crystal, space group, system, theory, remark, result
orthorhombic TiV5 (100) surface, Cmmm, 6.4 Å thick film, TM, -, work function 4.91 eV
rutile VO2, P42/mnm, "Ru substituting for V, 25% Ru", LDA, -, density of states within about 0.4 eV of the Fermi level 0.644 states/eV per atom; spin polarisation near the Fermi level 18.98 %; net spin moment of the cell 0.751 μB; largest spin moment on one atom 0.354 μB
rhombohedral BaRh2Zn (11-20) surface, R-3m, 8.8 Å thick film, PBEsol, -, work function 3.46 eV
tetragonal Au2AgIn (100) surface, I-4m2, 4.1 Å thick film, r2SCAN, doubtful, work function 4.19 eV